Calculated properties

a free-standing (110) film of 6 cation layers cut from tetragonal (P42/nmc) HfO2 (indexed on a 3.6 × 3.6 × 5.2 Å cell, 2×1 cell, bare, held to its symmetry) was studied in HSE06 on r2SCAN+rVV10 geometries (remark: not checked against measurements; keeps its phase only while its symmetry is held), where its E_surf (mean of both faces) equals 1.86 J m-2, its energy with respect to the bulk monoclinic (P21/c) phase equals 658.3 meV per cation and its magnitude of the vacuum-level offset between the two faces equals 0.00 eV. Within r2SCAN+rVV10, a free-standing (111) film of 2 cation layers cut from polar orthorhombic (Pca21) ZrO2 (polar axis c, with 1 × (OH⁻ added on the positive face and H⁺ added on the negative face) per 46 Å² cell) (remark: not checked against measurements) is found to have an E_surf (mean of both faces, relative to the crystal and free H2O at 0 K) of 1.16 J m-2, an excess energy over the bulk monoclinic (P21/c) polymorph and free H2O molecules at 0 K of 860.9 meV per cation, a total energy of the corresponding bulk phase relative to the bulk m-phase (P21/c) of 34.8 meV per cation and an energy of reaction of the pristine film with H2O, per charge pair formed on its faces (negative if exothermic) of -1.687 eV. a free-standing (101) film of 8 cation layers cut from polar orthorhombic (Pca21) Hf0.5Zr0.5O2 (polar axis c, Hf and Zr in alternate planes, with 1 × (O replaced by N on the positive face and H⁺ added on the negative face) per 37 Å² cell) was studied in HSE06 on r2SCAN+rVV10 geometries (remark: not checked against measurements), where its E_surf (mean of both faces, relative to the crystal and free NH3 and H2O at 0 K) equals 1.90 J m-2, its formation energy relative to bulk monoclinic P21/c and gas-phase NH3 and H2O at 0 K equals 611.4 meV per cation, its total energy of the corresponding bulk phase relative to the bulk m-phase (P21/c) equals 66.5 meV per cation and its reaction energy per pair of surface charges added to the bare film, consuming NH3 and releasing H2O (negative = favorable) equals 0.469 eV.